Computed values

| Formula | Space group | Case | Method | Remark | Equilibrium activation energy of diffusion by Ni vacancies, from its most stable site (Ni-rich) [eV] | Equilibrium activation energy of diffusion by Al vacancies, from its most stable site (Ni-rich) [eV] | Equilibrium activation energy of diffusion by Ni vacancies, from its most stable site (Al-rich) [eV] | Equilibrium activation energy of diffusion by Al vacancies, from its most stable site (Al-rich) [eV] |
|---|---|---|---|---|---|---|---|---|
| NiAl | #221 | In impurity, element-rich limits at μ_i = μ_i(pure element) or where a vacancy formation energy reaches zero, other compounds neglected | PBEsol on r²SCAN geometries | the same calculation in r2SCAN missed its lab check; this route is in doubt | 6.37 | 2.68 | 3.01 | 3.80 |